Computed values

CuMnAs(100) surface (P4/nmm), t_film = 3.5 Å / PBEsol (remark: not the ground state) / surface energy per unit area: 1.13 J m⁻²
Ta2WCN2(010) surface (Amm2), t_film = 5.8 Å / vdW-DF (remark: doubtful: it includes the strain energy of another functional's geometry) / surface energy per unit area: 3.34 J m⁻²
Nb2CN(11-20) surface (P3m1), t_film = 8.1 Å / PBE (remark: doubtful: it includes the strain energy of another functional's geometry) / surface energy per unit area: 1.46 J m⁻²
BaSi2 (P6/mmm), (11-20) surface, 12.3 Å film / PET-MAD-S 1.6 (machine-learned potential) / surface energy per unit area: 0.38 J m⁻²
wurtzite cadmium oxide(10-10) surface (P63mc), t_film = 15.5 Å / PBE (remark: doubtful: it includes the strain energy of another functional's geometry) / surface energy per unit area: 0.92 J m⁻²; vs expt.: CdO (Fm-3m): mean surface energy 0.5 J/m² (rough surface enthalpy from heat of dissolution of powder, heat of solution calorimetry)
PbCl2 (lead(II) chloride) (Fm-3m), (110)-oriented surface, t_film = 12.2 Å / PBEsol / surface energy per unit area: 0.20 J m⁻²
Rh2O3 (rhodium(III) oxide) (R-3c), (0001)-oriented surface, t_film = 9.2 Å / optB88-vdW / surface energy per unit area: 1.62 J m⁻²
MgZn2-type HfAl2(10-10) surface, t_film = 9.1 Å / PBEsol (remark: doubtful: it includes the strain energy of another functional's geometry) / surface energy per unit area: 1.86 J m⁻²
AlB3P2As2(11-20) surface (R3m), t_film = 8.5 Å / PBEsol (remark: doubtful: it includes the strain energy of another functional's geometry) / surface energy per unit area: 1.11 J m⁻²
TiPdSi2 (Pmn21), (100) surface, 9.8 Å film / LDA (remark: doubtful: it includes the strain energy of another functional's geometry) / surface energy per unit area: 1.42 J m⁻²
rocksalt titanium nitride(110) surface, t_film = 7.4 Å / rev-vdW-DF2 (remark: doubtful: it includes the strain energy of another functional's geometry) / surface energy per unit area: 3.12 J m⁻²
FePt (iron platinum) (R-3m), (11-20)-oriented surface, t_film = 8.1 Å / SevenNet-l3i5 (machine-learned potential) / surface energy per unit area: 1.83 J m⁻²
B2 MgSc (Pm-3m), (110) surface, 12.6 Å film / PBEsol / surface energy per unit area: 1.17 J m⁻²
TiBrCl(100) surface (P4/nmm), t_film = 11.5 Å / PET-OMat-S+D3(BJ) (machine-learned potential) / surface energy per unit area: 0.34 J m⁻²
Au (gold) (Fm-3m), (311)-oriented surface, t_film = 13.8 Å / PET-OMAD-S (machine-learned potential) / surface energy per unit area: 1.18 J m⁻²; vs expt.: Au (fcc, Fm-3m): mean surface energy 1.4 J/m² (solid surface tension)
zinc-blende AlP (F-43m), (110) surface, 7.7 Å film / r²SCAN (remark: doubtful: it includes the strain energy of another functional's geometry) / surface energy per unit area: 1.04 J m⁻²